First-principles data

compound  space group  functional  remark  formation energy [eV/atom]
In4GaP5  Imm2, orthorhombic  PBEsol  -  -0.24
SrCuYSe3  P21/m  PBEsol  -  -1.56
BSi2Bi  I-42d, tetragonal  r²SCAN  -  0.30
TaWCoRu5  Immm  PBEsol  -  -0.10
CrCo5  P-62m, hexagonal  SevenNet-l3i5 (machine-learned potential)  -  0.01
LiCa2PO  P4/mmm, tetragonal  PBEsol  -  -1.81
In4GaN2Sb3  R3m, rhombohedral  LDA  doubtful: it includes the strain energy of another functional's geometry  0.16
Pt2InSn  P4/mmm, tetragonal  LAK  -  -0.29
La3YAl8  P3m1, trigonal  PET-OMat-S (machine-learned potential)  -  -0.50
YAgSeTe  R-3m, rhombohedral  r²SCAN+SOC  -  -1.25
CaBeZn2O4  I-42m  MS0  doubtful: it includes the strain energy of another functional's geometry  -2.18
RuPdAs  F-43m, cubic  r²SCAN  -  -0.24
In2AlGaS4  I-42m, tetragonal  rVV10  -  -0.80
Mg3HfTi2N6  C2/m, monoclinic  PBEsol  -  -1.47
KScO2  P63/mmc, hexagonal  r²SCAN  -  -3.03
AgInAu  Ima2, orthorhombic  r²SCAN  -  -0.10
Sr2Zn2OSe2F2  I4/mmm  LDA  doubtful: it includes the strain energy of another functional's geometry  -2.30
Ti2Ge5C7  R3m  PET-OMat-S+D3(BJ) (machine-learned potential)  -  0.26
NbNi2  Fd-3m, cubic  MACE-MPA-0 (machine-learned potential)  -  -0.18
Ti6InGa  P-6m2, hexagonal  MACE-MPA-0 (machine-learned potential)  -  -0.22
TaNi2Si2  I4/mmm, tetragonal  RPA@r²SCAN  -  -0.42
Ti4Pt4SnSi3  P-43m, cubic  TM  -  -0.85
Au2GeTe3  Imm2, orthorhombic  PBEsol  -  0.01
WHfTiO6  P312  PBEsol  -  -2.70